Calculated properties

We ran r2SCAN on Ga₄NiCo₂Ir(112̄0) surface (No. 166) (4.1 Å thin film) and found that its surface energy is 1.45 J/m2.
We ran LDA on the (010) surface of InAl3As3Sb (Cm) (6.3 Å film) (remark: doubtful: it includes the strain energy of another functional's geometry) and found that its surface energy is 0.81 J/m2.
We ran HSE06 on SnRh₂(110) surface (No. 62) (10.0 Å thin film) (remark: doubtful: it includes the strain energy of another functional's geometry) and found that its surface energy is 1.78 J/m2.
We ran HISS+SOC on the (100) surface of Y2Sb (P4/nmm) (11.0 Å film) (remark: doubtful: it includes the strain energy of another functional's geometry) and found that its surface energy is 0.98 J/m2.
We ran AM05 on Sn₂PdLa₈(001) surface (No. 12) (19.3 Å thin film) (remark: doubtful: it includes the strain energy of another functional's geometry) and found that its surface energy is 1.06 J/m2.
We ran PBEsol on Ag₄Au(101̄1) surface (No. 166) (4.9 Å thin film) and found that its surface energy is 1.13 J/m2.
When AlGa₄P₃As₂(112̄0) surface (No. 160) (7.8 Å thin film) is calculated with r2SCAN, the surface energy is 0.83 J/m2.
We ran r²SCAN+D3(BJ)-ATM on In₂CaGe₂(112̄0) surface (No. 164) (4.4 Å thin film) (remark: doubtful: it includes the strain energy of another functional's geometry) and found that its surface energy is 0.81 J/m2.
We ran r2SCAN on the (110) surface of CoPd3 (P4/mmm) (3.8 Å film) and found that its surface energy is 1.79 J/m2.
When the (110) surface of HfTa5Mo4 (P4/mmm) (6.8 Å film) is calculated with HSE12 (remark: doubtful: it includes the strain energy of another functional's geometry), the surface energy is 2.81 J/m2.
When WZnO₄(010) surface (No. 14) (11.7 Å thin film) is calculated with r2SCAN, the surface energy is 0.40 J/m2.
When Rh₂TiSi(100) surface (No. 139) (5.9 Å thin film) is calculated with MACE-MPA-0 (machine-learned potential), the surface energy is 2.06 J/m2.
We ran LDA on CoIr₈(110) surface (No. 139) (11.4 Å thin film) (remark: doubtful: it includes the strain energy of another functional's geometry) and found that its surface energy is 3.37 J/m2.
When Ru₂MoTi₃(110) surface (No. 123) (8.7 Å thin film) is calculated with HSE06 (remark: doubtful: it includes the strain energy of another functional's geometry), the surface energy is 2.81 J/m2.
When Zn₃Au₂(100) surface (No. 43) (9.2 Å thin film) is calculated with PBEsol, the surface energy is 0.87 J/m2.
When the (001) surface of Ba2AuO4 (I4/mmm) (6.4 Å film) is calculated with optPBE-vdW (remark: doubtful: it includes the strain energy of another functional's geometry), the surface energy is 0.62 J/m2.
We ran EAM (force field) on Al₃MoTi₂(100) surface (No. 65) (6.1 Å thin film) and found that its surface energy is 1.26 J/m2.
When GaAu₂Sb(110) surface (No. 122) (9.6 Å thin film) is calculated with r2SCAN (remark: doubtful: it includes the strain energy of another functional's geometry), the surface energy is 0.45 J/m2.
We ran HSE06 on WTa₄C₅(100) surface (No. 12) (9.0 Å thin film) (remark: doubtful: it includes the strain energy of another functional's geometry) and found that its surface energy is 3.35 J/m2.
When Sc₅Sb₄S(110) surface (No. 139) (11.4 Å thin film) is calculated with PBEsol, the surface energy is 0.54 J/m2.
When SnNiRhLaAs(100) surface (No. 129) (12.8 Å thin film) is calculated with HSE06 (remark: doubtful: it includes the strain energy of another functional's geometry), the surface energy is 1.03 J/m2.
We ran SevenNet-l3i5 (machine-learned potential) on Y₃PS₂(112̄0) surface (No. 164) (5.8 Å thin film) and found that its surface energy is 1.07 J/m2.
We ran BEEF-vdW on PtSnO₄(100) surface (No. 65) (16.3 Å thin film) and found that its surface energy is 1.39 J/m2.
We ran r²SCAN+rVV10 on the (11-20) surface of KHBr2 (P63/mmc) (12.8 Å film) and found that its surface energy is 0.16 J/m2.